Computed values

Al substitution for Cu at the (112)[11̄0] symmetric tilt GB in CuAl₂ (θ phase) (one antisite per 0.83 nm² of boundary area) was studied in PBEsol (remark: not checked against measurements), where its solute segregation energy to the energetically preferred site from a substitutional site in bulk CuAl₂ (negative if bound) equals -0.20 eV.